Calculated properties

Crystal  Case  Theory  Remark  Zero-point correction to the activation barrier (from the adsorbed state) [eV]  Zero-point correction to the transition-state energy (relative to the separated reactants) [eV]  Zero-point correction to the adsorption energy before reaction [eV]  Zero-point correction to the reaction energy (from the separated reactants to the separated products) [eV]
α-cristobalite SiO2(101) surface with 4.9 single silanol groups/nm²  reaction Zn-O-H* + SiH3(NiPr2) → Zn-O-SiH3* + HNiPr2 (next cycle's ligand exchange; following O-H* + ZnMe2 → O-ZnMe* + CH4 and then O-ZnMe* + H2O → O-Zn(OH)* + CH4; the grafted Zn is bonded to one O and one OH of the surface), 1.63 nm² surface cell  r2SCAN+rVV10  the reference surface relaxed to a lower form  0.04  0.04  -0.01  0.01